DFT-r2SCAN predicts that an O atom (bonded to 3 In and 1 Ga; 2.65 Å from the defect) at interstitial H (charge -1; as H on metal; nearest metals Ga at 1.6 Å, In at 2.5 Å, In at 2.8 Å, In at 3.1 Å and Ga at 3.2 Å) in InGaZnO4 in the amorphous state (remark: such values missed their lab check; a learned potential made the glass; usually not the lowest form at this charge) has a ¹⁷O quadrupole coupling C_Q (eQV_zz/h) of 2.04 MHz and a quadrupolar asymmetry of 0.47.